Boltzmann transport at a constant relaxation time (r2SCAN's bands fitted to HSE06's, with spin-orbit coupling) gives Y2O2(O2) (space group P-3m1) (temperature: 600, bands: hse06, doping: 21) a thermoelectric power for 10²¹ holes/cm³ at 600 K assuming a constant relaxation time of 259.9 μV/K, a conductivity mass for p-type doping of 10²¹ cm⁻³ at 600 K of 3.45 m_e, a Fermi surface complexity factor at a hole concentration of 10²¹ cm⁻³ and 600 K of 3.5, a p-type PF_max (600 K, τ = 10 fs) of 55.1 μW/(cm K²), a peak thermoelectric power factor (PF) for holes along the most favourable axis at 600 K with a constant relaxation time of 10 fs of 115.0 μW/(cm K²) and a peak σS² along the most favourable axis relative to σS² along the least favourable axis at equal p-type doping (600 K) of 4.5.